formula; case; theory; remark; result
orthorhombic Pca2_1 ZrO₂ doped with Si on 3.12% of the cation sites, with uncompensated vacancies on 1.56% of the O sites; zero stress, one Zr₃₁SiO₆₃ SQS supercell, best unconstrained minimum-energy path found for switching 32 f.u.; HSE06 on r2SCAN+rVV10 geometries; the saddle is unconfirmed; computed bandgap (at the transition state) 2.02 eV
Ti-doped monoclinic HfO₂ (P21/c) with 6.25% of cation sites substituted; epitaxially strained to the (001) plane of the polar phase at -1% biaxial strain, in its own lowest-energy orientation, single Hf₃₀Ti₂O₆₄ SQS; HSE06 on r2SCAN+rVV10 geometries; not checked against measurements; computed bandgap (counting any defect levels) 4.77 eV
anatase TiO₂ co-doped with 1 Sc substituting for Ti and 1 interstitial H per 16 formula units; configuration: lowest-energy found, stress: none, space group: Pm; HSE06 on r2SCAN+rVV10 geometries; not checked against measurements; computed bandgap 3.74 eV
polar o-ZrO₂ with 6.25% of the cations replaced by Ge; (001)-oriented film at -2% biaxial strain, single Zr₃₀Ge₂O₆₄ special quasirandom structure; HSE06 on r2SCAN+rVV10 geometries; not checked against measurements; computed bandgap (counting any defect levels) 5.38 eV
AlN in the flat-layer P6_3/mmc-type hexagonal structure (planarity imposed), 16.7% of cation sites occupied by Lu; εxx = εyy = +1% referred to the wurtzite phase's (0001) plane, one SQS realization, Al₄₀Lu₈N₄₈; LDA; the same calculation in HSE06 missed its lab check; computed bandgap (counting any defect levels) 2.01 eV
wurtzite GaN with B on 4.17% of the cation sites; stress-free, one quasi-random Ga46B2N48 cell; HSE06; this method missed its lab check; computed bandgap (counting any defect levels) 3.34 eV
wurtzite Al₀.₇₅Sc₀.₂₅N with 2.08% Gd on the cation sublattice; zero stress, one Al₃₅Sc₁₂GdN₄₈ SQS supercell, best unconstrained minimum-energy path found for switching 48 f.u.; HSE06 on r2SCAN+rVV10 geometries; 4f levels left out; computed bandgap (at the transition state) 4.19 eV
monoclinic (P21/c) HfO₂ with Ta on 6.25% of cation sites and N on 3.12% of anion sites; cell and ions relaxed to zero stress, single Hf₃₀Ta₂O₆₂N₂ SQS cell; LDA; not checked against measurements; computed bandgap (counting any defect levels) 3.44 eV